Within GGA-PBEsol, CuAu-ordered GaP0.5As0.5 (under biaxial strain of +2% in the (100) plane) is found to have a strain energy of 7.973 meV/atom and a half-trace of the in-plane stress tensor (compression negative) of 3.164 GPa.